First-principles data

AsSbSeTe2 [R3m, no. 160] was studied in HSE06@PBE (remark: doubtful: the step to a band edge, which was taken from another method's bands, may not hold here), where its calculated band gap equals 0.28 eV.

spinel CdAl2O4 [Fd-3m] was studied in PBE0@PBE, where its calculated band gap equals 5.13 eV.